Simulation summary

Within PBEsol, RP Sr4Zr3O10 (biaxially strained (001) film, ε = -2%, space group P21/c) (remark: not checked against measurements; the Ruddlesden-Popper cell can't hold tilts that may lower it) is found to have a strain energy relative to the stress-free cell of 140.3 meV per formula unit and a mean in-plane stress (positive if tensile) of -4.5 GPa.

the perovskite phase of PbTiO3 ((110)-oriented film under 0% biaxial strain, space group P1) was studied in LDA (remark: not checked against measurements), where its strain energy relative to the stress-free cell equals 9.9 meV per formula unit and its mean in-plane stress (positive if tensile) equals 1.3 GPa.

Within PBEsol, perovskite LaLuO3 ((111) film at +2% biaxial strain, space group P21/c) (remark: not checked against measurements) is found to have a strain energy relative to the stress-free cell of 30.7 meV per formula unit and a mean in-plane stress (positive if tensile) of 3.8 GPa.